Calculations on Y2ScGaN4 (space group #65) with r2SCAN yield a transverse elastic wave velocity in the polycrystal of 4.238 km s⁻¹ and an elastic Debye temperature θD of 597.3 K.
With MACE-MPA-0 (machine-learned potential), we obtain for tungsten phosphide (WP) (space group #141) an enthalpy of formation of -0.09 eV atom⁻¹.
Calculations on Ti3Pt12Cu (space group #123) (on the lattice of Mn3Pt12Cu) with HSE06 yield a calculated E_gap of 0.00 eV.
With PBEsol, we obtain for UFe4Si4 (space group #87) (+1.2% biaxial strain in the (001) plane) (remark: not the ground state) an atomic volume of 13.3 A^3/atom.
With r2SCAN, we obtain for Sc2Ti2MoAl3 (space group I-4m2) an a of 4.612 Å, a lattice parameter c of 13.06 Å, a calculated density of 4.335 g/cm^3 and a mean nearest-neighbour distance of 2.791 Å.
With r2SCAN, we obtain for MnAl2 (space group P4/mmm) an enthalpy of formation of -0.16 eV atom⁻¹.
With PBEsol, we obtain for Bi2Ge2O7 (space group Fd-3m) a calculated Eg (direct) of 2.921 eV.
With PBEsol, we obtain for Pb5ZnSTe5 (space group #156) an atomic volume of 38.7 A^3/atom.
With r2SCAN, we obtain for CsScS2 (space group P63/mmc) (at 0.5 GPa) an atomic volume of 25.6 A^3/atom.
With SevenNet-0 (machine-learned potential), we obtain for La3Ni2Sn7 (space group #65) (-0.8% uniaxial strain along [010]) a ΔE vs. the undeformed cell of 0.283 meV per atom and a stress along the uniaxial loading direction (positive for tension) of -0.441 GPa.
With HSE06, we obtain for Ba2TlSbO6 (space group #148) a conduction-band effective mass of 0.25 m_e.
Calculations on Y4InTe2S (space group #139) with PET-OMat-S (machine-learned potential) yield a C44 of 16.07 GPa, a Voigt-Reuss-Hill Poisson ratio ν_VRH of 0.295, an aggregate compressional wave velocity VP of 4.252 km s⁻¹, a transverse elastic wave velocity in the polycrystal of 2.292 km s⁻¹ and an elastic Debye temperature θD of 251.9 K.